{"formula": "In in place of one N atom in the top plane of the N-terminated ε-TaN(10-11) surface", "case": "In relaxes off the site", "xc": "rev-vdW-DF2", "remark": "this method missed its lab check on pure metals; metastable, as the impurity lies lower away from the site", "substitution energy (In taken from gaseous InH3 minus 3/2 H2, N returned to gaseous NH3 minus 3/2 H2) [eV]": -0.30}
{"formula": "V on Ru's site in amorphous Ru72B28", "case": "mean over sites", "xc": "PBEsol on r2SCAN geometries", "remark": "not checked against measurements; a learned potential made the glass", "substitution energy (against bulk V and bulk Ru) [eV]": -1.09}
{"formula": "one Hf solute atom at a substitutional site 2.0 Å under the FM Ni(111) surface", "xc": "r2SCAN+rVV10 on rescaled rev-vdW-DF2 geometries", "remark": "the same calculation in rev-vdW-DF2 missed its lab check on pure metals", "substitution energy (Hf taken from solid Hf, Ni returned to ferromagnetic solid Ni) [eV]": -1.02, "segregation energy (from the like site 4.0 Å deep, negative if this site is favored) [eV]": -0.24}
{"formula": "Ru_Si defect 0.7 Å beneath the Si/Ti-terminated (210) surface of TiSi", "case": "b shortest, a longest axis (b < c < a)", "xc": "RPBE on rescaled rev-vdW-DF2 geometries", "remark": "the same calculation in rev-vdW-DF2 missed its lab check on pure metals", "substitution energy (Ru taken from solid Ru, Si returned to solid Si) [eV]": 1.24, "segregation energy (from the like site 5.0 Å deep, negative if this site is favored) [eV]": -0.18}